DFT results

At the HSE06 level, a single O vacancy in the near-interface region of an amorphous Al2O3/(-201)-oriented β-Ga2O3 structure (within a-Al2O3, 1.4 Å beyond interface 1, first shell of 3 Al) (remark: one site in one model; this method missed its lab check) shows an isotropic HFCC (27Al) of the atom with the largest spin population, charge state +1 of 472.4 MHz.